First-principles data

We ran r2SCAN+U on NaMg6NiO8 (space group I4/mmm) and found that its formation energy from the elements is -2.61 eV per atom. When ordered In$_{0.5}$Ga$_{0.5}$Te (space group I4/mcm) is calculated with DFT (LDA), the magnetic moment is 0.00 μB per atom. When B$_{10}$CSi$_{3}$ (space group Cm) is calculated with DFT (r2SCAN), the formation energy from the elements is 0.01 eV per atom. When BiO$_{4}$Ru (space group C2) is calculated with r2SCAN+rVV10, the calculated VBM–CBM gap is 0.76 eV. We ran DFT (r2SCAN) on CuLaN$_{2}$Sr (space group P4/nmm) and found that its formation energy from the elements is -0.93 eV per atom. We ran DFT (r2SCAN) on YFeSi (space group P4/nmm) and found that its cell volume per atom is 18.4 Å^3/atom. When B2AsP (space group I-42d) (temperature: 300) is calculated with hybrid DFT (HSE06), the κ$_{L}$,c (300 K, BTE, HSE06) is 296.32 W/(m·K). We ran r2SCAN+D4 on Zn2GaSbSe2 (space group P-3m1) and found that its crystal density is 5.27 g cm⁻³, its decomposition energy ΔE$_{d}$ (compound minus competing phases) is 219 meV atom⁻¹ and its electronic density of states at the Fermi level N(E$_{F}$) is 0.25 per eV per atom.